Crystal & Symmetry & Theory & Enthalpy of mixing ΔH_mix from the Pc end members ZrTiO4 and HfTiO4 [meV/atom] \\
\hline
triclinic ordered Hf0.25Zr0.25Ti0.5O2 & P1, #1 & DFT-PBE & 0.220 \\